DFT results

Crystal & Case & Theory & Remark & Dissociation energy D_0 [eV] \\
\hline
gas-phase dissociation SiCl3(hfac)⁻ → SiCl2(hfac)⁻ + Cl & hfac: hexafluoroacetylacetonato & ωB97M-V//ωB97X-D3(BJ) & not checked against measurements & 3.07 \\
gas-phase dissociation MoO2H(iPr-amd)⁺ (rearranged) → Mo(O)H(iPr-amd)⁺ + O & iPr-amd: N,N'-diisopropylacetamidinato & ωB97M-V//ωB97X-D3(BJ) & not checked against measurements & 6.50 \\
gas-phase dissociation La(NH2)(NEtMe)2⁺ → La(NH2)(NEtMe)⁺ + NEtMe & - & ωB97M-V//ωB97X-D3(BJ) & not checked against measurements & 1.59 \\
C2H4 loss from the weakly bound gas-phase complex SnF4(C2H4)⁻ to give SnF4⁻ & - & ωB97M-V//ωB97X-D3(BJ) & not checked against measurements & 0.12 \\
gas-phase unimolecular decomposition of the Nb(CF3)Cl4 cation to Nb(CF3)Cl3 + Cl⁺ & - & ωB97M-V//ωB97X-D3(BJ) & not checked against measurements & 6.82 \\
gas-phase dissociation Hf(NMe2)2(NEtMe)⁺ → Hf(NMe2)(NEtMe) + NMe2⁺ (rearranged) & - & ωB97M-V//ωB97X-D3(BJ) & not checked against measurements & 4.31 \\
gas-phase dissociation PtMe3(NH2)⁺ → PtMe2(NH2)⁺ + CH3 & - & ωB97M-V//ωB97X-D3(BJ) & not checked against measurements & 1.71 \\
the gas-phase dissociation NiPr2⁺ (rearranged) → CH3CHNCH(CH3)2⁺ + CH3 & parent molecule: diisopropylaminyl radical & ωB97M-V//ωB97X-D3(BJ) & not checked against measurements & 4.66 \\
the gas-phase dissociation NbF4(NEtMe)⁺ → NbF3(NEtMe) + F⁺ & - & ωB97M-V//ωB97X-D3(BJ) & not checked against measurements; the ion is at best metastable & 13.91 \\
the gas-phase dissociation Ti(NCO)(NMe2)3⁺ → Ti(NCO)(NMe2)2 + NMe2⁺ (rearranged) & - & ωB97M-V//ωB97X-D3(BJ) & not checked against measurements & 1.62 \\
the gas-phase dissociation IrCp(CO)(NCMe)⁺ (rearranged) → IrCp(CO) + MeCN⁺ & NCMe: acetonitrile & ωB97M-V//ωB97X-D3(BJ) & not checked against measurements; a ground state's spin is unsure & 7.49 \\
gas-phase dissociation Ti(NCO)(NMe2)3⁻ → Ti(NCO)(NMe2)2 + NMe2⁻ & - & ωB97M-V//ωB97X-D3(BJ) & not checked against measurements & 3.78 \\